{"compound": "AsFeNi4Te2", "space_group": "Pc", "method": "DFT (r2SCAN)", "largest atomic moment [μB]": 3.23, "magnetisation [T]": 0.00, "size of the spin polarisation at Fermi level [%]": 0.00, "lead of parallel spins over the best other order [meV per magnetic atom]": -121}
{"compound": "S6Sn", "space_group": "P-1", "system": "(001) surface plane", "method": "r2SCAN+rVV10", "ionization potential [eV]": 6.15}
{"compound": "MoNaO6Re2", "space_group": "P-1", "system": "spin-restricted", "method": "DFT (r2SCAN)", "density [g/cm³]": 8.34, "cohesive energy [eV/atom]": 5.64, "states at Fermi level [per eV per atom]": 0.091}
{"compound": "LiMn2NSb", "space_group": "P4/mmm", "method": "DFT (r2SCAN)", "spin polarisation of a current along its best direction [%]": 16, "largest altermagnetic splitting [eV]": 2.36, "mean altermagnetic splitting [eV]": 0.591, "lead of the best altermagnetic order over the best other [meV per magnetic atom]": 45.1}
{"compound": "Se2W", "space_group": "C2/m", "system": "spin-restricted", "method": "DFT (r2SCAN)", "density [g/cm³]": 8.35, "cohesive energy [eV/atom]": 4.86, "states at Fermi level [per eV per atom]": 0.113, "experimental value": "Se2W (2H, P63/mmc): density = 9.35 g/cm³; Se2W (P63/mmc): cohesive energy = 5.13 eV per atom (heats of formation)"}
{"compound": "La4CoFeTi2Ge2N6", "space_group": "P-4m2", "method": "DFT (PBEsol)", "bulk modulus [GPa]": 122}
{"compound": "LaCu7O12", "space_group": "Im-3", "method": "r2SCAN+U", "bulk modulus [GPa]": 198}
{"compound": "CsGeI3", "space_group": "P212121", "method": "DFT (r2SCAN)", "shear modulus [GPa]": 5, "Young's modulus [GPa]": 13}
{"compound": "BLa3NiSe7", "space_group": "P6_3", "method": "DFT (r2SCAN)", "bulk modulus [GPa]": 60}
{"compound": "MoO6RuSc", "space_group": "P2_1/c", "method": "DFT (r2SCAN)", "remark": "the magnetic order is undecided", "largest atomic moment [μB]": 0.59, "magnetisation [T]": 0.12, "lead of parallel spins over the best other order [meV per magnetic atom]": 0.0}
{"compound": "Mg5B4", "space_group": "Immm", "method": "DFT (r2SCAN)", "volume [Å³/atom]": 13.4}
{"compound": "Cu3GaTe4", "space_group": "I-42m", "method": "hybrid DFT (HSE06)", "theoretical band gap [eV]": 0.00}
{"compound": "IrP2O5", "space_group": "C2/c", "method": "r2SCAN+rVV10", "theoretical band gap [eV]": 1.92}
{"compound": "PtC", "space_group": "P21/m", "method": "r2SCAN+rVV10", "magnetic moment [μB/atom]": 0.00}
{"compound": "BiCu2V", "space_group": "P4_2/mmc", "method": "r2SCAN+rVV10", "largest atomic moment [μB]": 2.22, "magnetisation [T]": 0.00, "size of the spin polarisation at Fermi level [%]": 0.00, "lead of parallel spins over the best other order [meV per magnetic atom]": -277}
{"compound": "GeY7", "space_group": "C2/m", "method": "DFT (r2SCAN)", "formation energy [eV/atom]": -0.26}
{"compound": "Au2BaNbS4", "space_group": "I222", "method": "DFT (r2SCAN)", "magnetic moment [μB/atom]": 0.00}
{"compound": "ZnFeO2", "space_group": "Pna21", "method": "r2SCAN+U", "magnetic moment [μB/atom]": 0.00}
{"compound": "Fe3Sc2Sn", "space_group": "P-3m1", "method": "DFT (r2SCAN)", "density [g/cm³]": 6.25, "energy above competing phases [meV/atom]": 329, "cohesive energy [eV/atom]": 4.25, "states at Fermi level [per eV per atom]": 0.82}
{"compound": "rock-salt LaSb", "space_group": "Fm-3m", "method": "r2SCAN+rVV10", "bulk modulus [GPa]": 57, "experimental value": "bulk modulus = 71.5 GPa"}
{"compound": "Ca2Cd2Mg2NiO7", "space_group": "R-3m", "method": "DFT (r2SCAN)", "magnetic moment [μB/atom]": 0.00}
{"compound": "Cr2Mn3", "space_group": "I4/mmm", "system": "(101) surface plane", "method": "r2SCAN+rVV10", "surface energy [J/m2]": 2.08}
{"compound": "TiGa3Si2", "space_group": "Cmmm", "method": "DFT (r2SCAN)", "volume [Å³/atom]": 16.9}
{"compound": "PdGeAs2", "space_group": "P21/c", "method": "r2SCAN+rVV10", "volume [Å³/atom]": 19.7}
{"compound": "O5PtY2", "space_group": "P4_2/m", "method": "DFT (r2SCAN)", "theoretical least direct gap [eV]": 2.26}
{"compound": "Fe4GeO8", "space_group": "R3m", "system": "transition: Néel", "method": "HSE06 fit to orders", "Curie-Weiss temperature by the fit to orders in HSE06 [K]": -1091}
{"compound": "BeF4O3Te2", "space_group": "Pmn2_1", "method": "HSE06+D3", "volume [Å³/atom]": 13.9}
{"compound": "HfN", "space_group": "R-3m", "system": "(01-15) surface plane", "method": "DFT (r2SCAN)", "surface energy [J/m2]": 2.06}
{"compound": "BaPbCr2O5", "space_group": "P-1", "method": "r2SCAN+U", "largest atomic moment [μB]": 2.43, "magnetisation [T]": 0.00, "lead of parallel spins over the best other order [meV per magnetic atom]": -23}
{"compound": "Ti5Mn4", "space_group": "I4/mmm", "method": "DFT (r2SCAN)", "remark": "the magnetic order is undecided", "largest atomic moment [μB]": 2.57, "magnetisation [T]": 0.00, "size of the spin polarisation at Fermi level [%]": 0.00}
{"compound": "O7RuV2", "space_group": "Fmmm", "method": "r2SCAN+rVV10", "density [g/cm³]": 3.81, "energy above competing phases [meV/atom]": 140, "cohesive energy [eV/atom]": 5.63}
{"compound": "CCl6Cs7N", "space_group": "P1", "method": "DFT (r2SCAN)", "formation energy [eV/atom]": -1.87}